Calculated properties

[r2SCAN+rVV10] KC4 in Immm: bulk modulus = 61 GPa
[r²SCAN] tetragonal La4AsS3 in I4/mmm: V/N = 26.6 A^3/atom